MS-PBEl gives a sheet of In2Te5(II) (2-layer-thick film) an ionization energy of 5.1 eV.
HSEsol gives a (10-10) slab of MgZn2F6 in P-31m (film 4.4 angstroms in thickness) an ionization energy of 9.2 eV.
WC predicts that the (010) surface of Rb2PdO2 in Cmc21 (5.6 Å film) has an ionization energy of 0.7 eV.
HSE06+D3(BJ) gives a sheet of WSSe in Pnma (2-layer-thick film) an ionization energy of 5.5 eV.
DFT (PBEsol) predicts that a (100) slab of KHS in Cmcm (film 4.6 angstroms in thickness) has an ionization energy of 4.7 eV.
HSE03 predicts that a sheet of Sn2Pt2SSe7 in Cm (1 layer) (remark: doubtful) has an ionization energy of 6.0 eV.
HISS predicts that a (11-20) slab of Ca2NH in R-3m (film 7.1 angstroms in thickness) has an ionization energy of 3.4 eV.
HSE06+D3 gives a sheet of MoSSe in Pmmn (4-layer-thick film) an ionization energy of 5.6 eV.
r2SCAN meta-GGA predicts that a (001) slab of CaLaAgSe3 in P21/m (film 17.9 angstroms in thickness) has an ionization energy of 5.1 eV.
r²SCAN+D3(BJ) predicts that a sheet of Pt4S2Se3Te3 (remark: doubtful) has an ionization energy of 4.4 eV.
r2SCAN meta-GGA gives a (100) slab of Mg2Cd3Se2Te3 in I-4m2 (film 8.9 angstroms in thickness) an ionization energy of 5.9 eV.
r²SCAN+D3(BJ) predicts that a sheet of Mo5S6Se4 in Cm (1 ML) has an ionization energy of 5.9 eV.
DFT (PBEsol) predicts that a (11-20) slab of GaB2P2Sb in P3m1 (film 7.2 angstroms in thickness) has an ionization energy of 4.9 eV.
DFT (PBEsol) gives a (001) slab of Bi2O2S in Pnnm (film 9.5 angstroms in thickness) (remark: doubtful: this method may have relaxed the cell to another structure than the given one) an ionization energy of 4.5 eV.
HISS+SOC gives the (11-20) surface of Ga4AlP3As2 in R3m (7.8 Å film) an ionization energy of 6.0 eV.
HSE06 hybrid DFT gives a (110) slab of SrCaSi in F-43m (film 12.9 angstroms in thickness) an ionization energy of 3.3 eV.